Simulation summary

| Compound | Space group | Theory | Energy of mixing from Sc2Se2Te and Ga2Se2Te in the Immm structure [meV/atom] |
|---|---|---|---|
| ScGaSe2Te | Imm2 | r2SCAN | 72.74 |